DFT results

When TiSiN2O [Cc] (+1% uniaxial strain along [001], other dimensions held) is calculated with PBEsol (remark: without LO-TO splitting), the highest zone-center phonon is 942 cm⁻¹. When LaNbC2 [#123] is calculated with PBE, the formation energy is 0.2 eV per atom. We ran LDA on CsRbSnCl6 [#216] and found that its formation energy is -1.7 eV per atom. When GeScInSe4 [#119] is calculated with PBEsol, the density of states within about 0.2 eV of the Fermi level is 0.219 states/eV per atom.